First-principles data

When a (010)-oriented surface of LiAuP2 (C2/m) (8.0-Å-thick slab) is calculated with HSE, the theoretical band gap is 0.00 eV.
When the (110) surface of MoAl (Fd-3m) (6.5 Å film) is calculated with r²SCAN, the theoretical band gap is 0.00 eV.
When RaNa2SiS4 (I-42m) is calculated with MS-B86bl, the theoretical band gap is 3.57 eV.
When the (11-20) surface of Au3AgZn4 (R-3m) (6.6 Å film) is calculated with HSE, the theoretical band gap is 0.00 eV.
We ran GGA-PBEsol on Zr2TaNbGe2 (Immm) and found that its theoretical band gap is 0.00 eV.
We ran HSE on a (001)-oriented surface of Hf6MnZn5 (Immm) (6.8-Å-thick slab) and found that its theoretical band gap is 0.00 eV.
We ran HSE on a (10-10)-oriented surface of hexagonal cobalt(II) sulfide (11.4-Å-thick slab) and found that its theoretical band gap is 0.00 eV.
When a (010)-oriented surface of Ti4CoAl3 (Cm) (4.5-Å-thick slab) is calculated with GGA-PBEsol, the theoretical band gap is 0.00 eV.
We ran HSE on a (110)-oriented surface of TiAuCuIn (F-43m) (6.8-Å-thick slab) and found that its theoretical band gap is 0.00 eV.
We ran HISS on Rh8Co (I4/mmm) (remark: not the ground state) and found that its theoretical band gap is 0.00 eV.
We ran HSE on a (11-20)-oriented surface of NiAl5 (P-3m1) (4.2-Å-thick slab) and found that its theoretical band gap is 0.00 eV.
When a (11-20)-oriented surface of SrMgSe2 (R-3m) (10.3-Å-thick slab) is calculated with GGA-PBEsol, the theoretical band gap is 1.45 eV.
When In2Sn2O7 (C2/m) is calculated with r2SCAN+rVV10, the theoretical band gap is 1.85 eV.
When a (11-20) film of Ta2VC2 (about 9 Å thick (on the ordered crystal's own axes), with Hf for the outermost Ta) is calculated with HSE, the theoretical band gap is 0.00 eV.
When a (100)-oriented surface of WSi (P4/nmm) (11.0-Å-thick slab) is calculated with HISS, the theoretical band gap is 0.00 eV.
When Na3Li3Zn2NiO6 (P31m) is calculated with PBEsol+DMFT, the theoretical band gap is 3.37 eV.
When a (001)-oriented surface of Na2TiO3 (C2/c) (7.5-Å-thick slab) is calculated with r²SCAN, the theoretical band gap is 3.90 eV.
We ran HSE on a (10-10)-oriented surface of CoPt (P-3m1) (4.6-Å-thick slab) and found that its theoretical band gap is 0.00 eV. In the lab, bulk CoPt (phase not stated) shows a band gap of 0 eV (metallic, no gap).
When a (101)-oriented surface of CuAu-type NbIr (6.9-Å-thick slab) is calculated with rVV10, the theoretical band gap is 0.00 eV. In experiments on bulk NbIr (phase not stated), the band gap is 0 eV (a metal, no gap).
We ran HSE on a (100)-oriented surface of Pt4Cu3Al (C2/m) (5.9-Å-thick slab) and found that its theoretical band gap is 0.00 eV.
We ran r2SCAN50 on KLiTa2O6 (R3) and found that its theoretical band gap is 7.56 eV.
When the (010) surface of NiAgIn2 (Imm2) (4.3 Å film) is calculated with HISS, the theoretical band gap is 0.00 eV.
When the (10-10) surface of Ti5Ni7 (P-3m1) (4.1 Å film) is calculated with HSE, the theoretical band gap is 0.00 eV.
When a (100)-oriented surface of Ta5Pt (C2/m) (4.8-Å-thick slab) is calculated with HISS, the theoretical band gap is 0.00 eV.